Simulation summary

Within PBE, a (001)-oriented cubic InSb surface (#205) (7.9 Å film) (remark: doubtful: it includes the strain energy of another functional's geometry) is found to have an E_surf of 0.3 J/m².
a (100)-oriented monoclinic Zr2Si3Ge surface (#5) (6.7 Å film) was studied in PBE, where its average nearest-neighbor distance ⟨dNN⟩ equals 2.634 angstrom, its z_max − z_min of the slab's atomic positions equals 4.682 angstrom and its shortest interatomic distance equals 2.518 angstrom.
Within r²SCAN, the (110) surface of Hf3CN2 (I4/mmm) (9.2 Å film) is found to have a mean density of states in a window of roughly ±0.2 eV centred on EF of 0.180 states/eV per atom.
A (110) film of W (about 11 Å thick, with Fe for the outermost W) was studied in PBE, where its average nearest-neighbor distance ⟨dNN⟩ equals 2.560 angstrom, its geometric thickness (center to center of the outermost atoms) equals 8.385 angstrom and its first-neighbor distance from a substitutional site to the film's host atoms equals 2.510 angstrom.